DFT results

| formula | symmetry | theory | result |
|---|---|---|---|
| Cs2NbAt2Br4 | I4/mmm | r2SCAN+rVV10 | quadrupole coupling size (Nb) 85.5 MHz; highest NQR line (Nb) 14.1 MHz; field gradient Vzz (At) 64.7 ×10²¹ V/m²; field gradient's asymmetry (At) 0.39; field gradient Vzz (Br) 15.9 ×10²¹ V/m²; field gradient's asymmetry (Br) 0.31 |
| Sr$_{2}$IrPt$_{3}$Ge$_{4}$ | P$\bar{4}$m2 | DFT (r2SCAN) | quadrupole coupling size (Ir) 102 MHz; highest NQR line (Ir) 51.0 MHz |